Formula & Case & Functional & Remark & Nuclear quadrupole coupling constant C_Q of ¹⁷O [MHz] & η$_{Q}$ \\
\hline
non-crystalline InGaZnO$_{4}$ formed by cooling at 270 kelvin per picosecond & O atom (bonded to 2 Ga and 1 Zn; 3.56 Å from the defect) at interstitial H (charge -1; as a hydroxyl; nearest metals Ga at 2.4 Å, In at 2.5 Å, Zn at 2.5 Å, In at 2.8 Å and In at 2.8 Å) & r²SCAN & such values missed their lab check; a learned potential made the glass; metals trap two of the electrons, and in HSE06 such forms are almost never as stable as charge +1; includes a lasting rearrangement of the glass & 5.57 & 0.57 \\